Simulation summary

With r²SCAN+rVV10, we obtain for In2Te2S in Imm2 a modulus of rigidity of 14 GPa and a Young's modulus of elasticity of 36 GPa. Calculations on Mg2TaN2 in P-3m1 with r²SCAN+rVV10 yield a modulus of rigidity of 83 GPa and a Young's modulus of elasticity of 210 GPa. With DFT (r2SCAN), we obtain for garnet-type Cd3Ga2Ge3O12 a modulus of rigidity of 71 GPa and a Young's modulus of elasticity of 184 GPa. With DFT (r2SCAN), we obtain for L12 YbIn3 a modulus of rigidity of 33 GPa and a Young's modulus of elasticity of 82 GPa. Calculations on Sc3Sb2Se in Immm, #71 with DFT (r2SCAN) yield a modulus of rigidity of 46 GPa and a Young's modulus of elasticity of 115 GPa. With DFT (r2SCAN), we obtain for CdZn3Se4 in P-43m, #215 a modulus of rigidity of 25 GPa and a Young's modulus of elasticity of 65 GPa. Calculations on pyrite-type CdS2 in Pa-3, #205 with r²SCAN+rVV10 yield a modulus of rigidity of 28 GPa and a Young's modulus of elasticity of 73 GPa. With r²SCAN+U, we obtain for BaY2CoO5 in P2_1/c, #14 a modulus of rigidity of 63 GPa and a Young's modulus of elasticity of 164 GPa. Calculations on In4SbP3 in P-43m, #215 with r²SCAN+rVV10 yield a modulus of rigidity of 30 GPa and a Young's modulus of elasticity of 77 GPa. Calculations on KZnSb in P63/mmc with r²SCAN+rVV10 yield a modulus of rigidity of 22 GPa and a Young's modulus of elasticity of 54 GPa. Calculations on Ag2HgSnTe4 in I-42m, #121 with DFT (r2SCAN) yield a modulus of rigidity of 13 GPa and a Young's modulus of elasticity of 36 GPa. With DFT (r2SCAN), we obtain for HoFe2Ge2 in I4/mmm, #139 a modulus of rigidity of 58 GPa and a Young's modulus of elasticity of 149 GPa. Calculations on HfCrSi in Pnma, #62 with DFT (LDA) yield a modulus of rigidity of 104 GPa and a Young's modulus of elasticity of 266 GPa. With DFT (r2SCAN), we obtain for Pt3TlAs in P4mm, #99 a modulus of rigidity of 55 GPa and a Young's modulus of elasticity of 145 GPa. With DFT (r2SCAN), we obtain for NbPt5 in Cmmm, #65 a modulus of rigidity of 88 GPa and a Young's modulus of elasticity of 239 GPa. Calculations on Cs2HfCl4F2 in C2/m with r²SCAN+rVV10 yield a modulus of rigidity of 6 GPa and a Young's modulus of elasticity of 15 GPa. With DFT (PBEsol), we obtain for DyLu2Co9 in R-3m, #166 a modulus of rigidity of 51 GPa and a Young's modulus of elasticity of 139 GPa. With DFT (r2SCAN), we obtain for Ti2ZnB2 in Cmmm a modulus of rigidity of 153 GPa and a Young's modulus of elasticity of 356 GPa. With DFT (r2SCAN), we obtain for Sc2NS in R-3m, #166 a modulus of rigidity of 105 GPa and a Young's modulus of elasticity of 255 GPa. Calculations on Ge4SiSe6 in Cc, #9 with r²SCAN+rVV10 yield a modulus of rigidity of 7 GPa and a Young's modulus of elasticity of 18 GPa. Calculations on CrTiSbO6 in P4_2nm, #102 with r²SCAN+U yield a modulus of rigidity of 115 GPa and a Young's modulus of elasticity of 294 GPa. With DFT (r2SCAN), we obtain for FeCo2Ni8 in C2/m a modulus of rigidity of 103 GPa and a Young's modulus of elasticity of 266 GPa. With DFT (r2SCAN), we obtain for Zr4CuP in P4/mcc, #124 a modulus of rigidity of 51 GPa and a Young's modulus of elasticity of 135 GPa. Calculations on Sr2CuGeSi2 in Pmm2, #25 with r²SCAN+rVV10 yield a modulus of rigidity of 47 GPa and a Young's modulus of elasticity of 114 GPa.